Calculated properties

compound	case	functional	remark	result
aminated m-HfO2(001) with 3.8 bridging NH2/nm² and 3.8 bridging OH/nm²	O atom (bonded to 2 O) of intact adsorbed O3, adsorbate coverage of 0.95 per nm²	r2SCAN ΔSCF on r2SCAN+rVV10 geometries	not checked against measurements; the surface is metastable, as it has a lower form; at best metastable, as a reacted form is lower; a bond of the surface opens	initial-state part of the O 1s shift (relative to O bonded to 2 O in gaseous O3) -5.92 eV
amorphous SiO2 on amorphous InGaZnO4 (model 2)	O atom (bonded to 2 Ga at 1.84 to 1.86 Å and 1 Zn at 2.06 Å; 2.6 Å from the defect's centre; 3.3 Å into the amorphous InGaZnO4 from the interface) at an O vacancy with 2 N in place of 2 O beside it (charge +5; spin moment 1 μB; 4.0 Å into the amorphous InGaZnO4 from the interface) in a stack	PBEsol ΔSCF on HSE06 geometries	atoms' shifts narrowly missed their lab check; one small model of the interface; includes a wider rearrangement of the stack; an unsure alignment; atoms move off their sites; the defect has rebonded away from its first site	initial-state term of ΔEB(O 1s) relative to the same atom in the defect-free model 1.62 eV; final-state component of the O 1s CLS vs. the same atom in the defect-free cell -0.07 eV
amorphous Al2O3 on an amorphous InGaZn4O7 substrate	O atom (bonded to 1 Al at 1.80 Å, 1 Ga at 1.90 Å and 2 Zn at 2.01 to 2.19 Å; 2.6 Å from the defect's centre; 0.4 Å into the amorphous Al2O3 from the interface) at an O vacancy with added N (charge +2; spin moment 1 μB; 0.6 Å into the amorphous InGaZn4O7 from the interface) in a stack	PBEsol ΔSCF on HSE06 geometries	atoms' shifts narrowly missed their lab check; one small model of the interface; includes a wider rearrangement of the stack	ΔE_init(O 1s) relative to the mean binding energy inside defect-free a-Al2O3 1.21 eV; screening contribution to the O 1s binding-energy shift with respect to the average inside the a-Al2O3 without the defect -0.71 eV
hexagonal La2O3(0001) hydroxylated to 10.0 OH groups/nm²	surface O atom (bonded to 3 La, and to Al of the adsorbate; 0.8 Å below the adsorbate-free surface's top heavy atom) beside the adsorbed product of the step O-AlEt2* + H2O → O-AlEt(OH)* + C2H6 (earlier: AlEt3 monomer binds at O-H and loses Et as C2H6), adsorbate coverage of 0.83 per nm²	r2SCAN ΔSCF on r2SCAN+rVV10 geometries	its lab check passed, but had no case like this; one of several forms of this termination; the surface is metastable, as it has a lower form; the substrate's O line converged slowly; the product may have lower forms	O 1s initial-state shift vs. the substrate line 0.14 eV
(0001) surface of β-Si3N4 with NH2 and NH coverages of 6.0 and 6.0 nm⁻²	O atom (in a molecule with no bond to the surface; bonded to H and O; donating an H bond to N; one of 2 alike) of intact adsorbed H2O2, adsorbate coverage of 0.67 per nm²	r2SCAN ΔSCF on r2SCAN+rVV10 geometries	not checked against measurements	initial-state O 1s core-level shift vs. O bonded to H and O in gas-phase H2O2 -1.93 eV